Crystal & Space group & Case & Functional & Lowest optical phonon at the zone centre (negative if imaginary) [cm⁻¹] & Mean electronic relative permittivity & experiment \\
\hline
Ta2O5 & Cmmm, No. 65 & [001] axis strained uniaxially by -2.4% & PBE & -142.2 & 5.322 & unstrained Ta2O5 (phase not stated): electronic permittivity = 4.84 (refractive index squared) \\